DFT results

With PBEsol, we obtain for CdTiP2 (R3m) (remark: doubtful) a hole mass (harmonic mean over directions) of 0.794 m_e. Calculations on Sr2HfTiO6 (P4/mmm) (+0.5% uniaxial strain parallel to [100]) with PBEsol (remark: doubtful) yield a hole mass (harmonic mean over directions) of 1.252 m_e. Calculations on BaSrHf2O6 (Fm-3m) with optB86b-vdW+U (remark: doubtful) yield a hole mass (harmonic mean over directions) of 1.207 m_e. With LDA, we obtain for In5ScN6 (Pmm2) (remark: doubtful: the gap is so narrow that the bands may be inverted) a hole mass (harmonic mean over directions) of 0.138 m_e. Calculations on TiSiO4 (F-43m) with SCAN (remark: doubtful) yield a hole mass (harmonic mean over directions) of 1.671 m_e. Calculations on ZnLa4HgSe8 (I-4) with PBE yield a hole mass (harmonic mean over directions) of 0.813 m_e. Calculations on ScAlN2 (P4/mmm) with optB86b-vdW yield a hole mass (harmonic mean over directions) of 0.288 m_e. Calculations on HfZrSn2S8 (P3m1) ((0001)-plane biaxial strain: +1.6%) with PBE+D3(BJ) yield a hole mass (harmonic mean over directions) of 0.772 m_e. With PBE, we obtain for Sc2GaAlO6 (P-6m2) (at 12 GPa) a hole mass (harmonic mean over directions) of 1.087 m_e. Calculations on BaPbHf2O6 (P4/mmm) with PBE (remark: doubtful) yield a hole mass (harmonic mean over directions) of 1.749 m_e. With PBE+D3(BJ), we obtain for Cd5HgZn2Se8 (P3m1) a hole mass (harmonic mean over directions) of 0.166 m_e. With LDA, we obtain for manganese dichloride (C2/m) (-3% biaxial strain parallel to (001), zero out-of-plane strain) (remark: doubtful) a hole mass (harmonic mean over directions) of 1.361 m_e. Calculations on InAlO3 (R32) (+2.25% uniaxial strain along [1-100], other dimensions held) with PBEsol (remark: doubtful) yield a hole mass (harmonic mean over directions) of 1.676 m_e. Calculations on perovskite potassium trifluorozincate (Pm-3m) (-2% uniaxial strain parallel to [001]) with PBE (remark: doubtful) yield a hole mass (harmonic mean over directions) of 1.096 m_e. Calculations on SnGe2S3 (Cm) with r2SCAN yield a hole mass (harmonic mean over directions) of 0.454 m_e. With SCAN, we obtain for zirconium oxide (P21/c) (fixed TiO2 cell) (remark: doubtful) a hole mass (harmonic mean over directions) of 1.130 m_e.